Computed values

We ran TM on Zr<sub>2</sub>Se in #194 (ε<sub>biax</sub> = +1.5% in the (11-20) plane) and found that its density of electronic states g(E) within roughly 0.2 eV on either side of the Fermi level is 0.555 states/eV per atom, its total energy per atom referenced to zero strain is 6.520 meV/atom and its avg. in-plane stress (+ = tension) is 3.228 GPa.
We ran r2SCAN+rVV10 on ordered Hf<sub>0.2</sub>Zr<sub>0.8</sub>Se<sub>2</sub> in #164 and found that its electron band mass is 0.53 m0.
We ran DFT-LDA on YNb2Ru3 in P4/mmm and found that its density of electronic states g(E) within roughly 0.2 eV on either side of the Fermi level is 0.921 states/eV per atom.
We ran DFT (PBEsol) on PbZn<sub>3</sub>S<sub>4</sub> in #215 (remark: without LO-TO splitting) and found that its ω<sub>max</sub>(Γ) is 298 cm⁻¹.
We ran DFT (PBEsol) on NaYRuH<sub>6</sub> in #216 (ε<sub>biax</sub> = -2.4% in the (111) plane) and found that its ε<sub>s</sub> is 11.7.
We ran HSE12s on Co2AlSi2 in P-3m1 and found that its volume per atom is 11.7 A^3/atom.
When NbRh<sub>2</sub>Zn in #123 is calculated with r2SCAN meta-GGA, the enthalpy of formation is -0.49 eV/atom.
We ran optB88-vdW on W<sub>2</sub>RuPt in #139 and found that its density of electronic states g(E) within roughly 0.2 eV on either side of the Fermi level is 0.486 states/eV per atom and its average Fermi velocity is 6.675 10⁵ m/s.